r2SCAN+rVV10 run on Co adatom on free-standing 1L 1H-MoSe2 with one top-face Se atom exchanged for O, at the highest point of the minimum-energy path through the sheet finished: energy penalty for distorting the sheet = 2.82 eV
r2SCAN + Boltzmann transport run on fcc Rh(111) surface with one Al adatom per surface cell, periodic surface cell of 100 Å² (remark: this method missed its lab check) finished: diffusivity of surface scattering, 1 - p (0 if perfectly specular) = 0.734, surface-scattering contribution to the resistivity–thickness product per surface, thick-film limit = 3.81 μΩ cm nm, diffuse scattering cross section per defect = 10.0 Å², rise in ρd above the clean-surface value, normalised to one defect per nm² = 0.52 μΩ cm nm